First-principles data

Crystal	Space group	Case	Functional	Calculated electronic band gap [eV]	experiment
BaSr7Si16	Pm	-	DFT-LDA	0.61	-
HfNiSi3Ti	#38	-	HSE06 hybrid DFT	0.00	-
AuMg3Zn2	#123	-	DFT-LDA	0.00	-
9R-ZnS	R3m	-	DFT (PBEsol)	2.13	ZnS (phase not stated): band gap = 3.6 eV (300 K)
AuAgCuZn	F-43m	-	DFT (PBEsol)	0.00	-
HgMgP4Si2	#82	-	M05-2X	4.03	-
Ge4Ru3W	#146	-	r²SCAN+D3(BJ)	0.00	-
Ba2CuNiO4	C2/m	-3% biaxial strain in the (001) plane, other dimensions held	SCAN0	3.99	-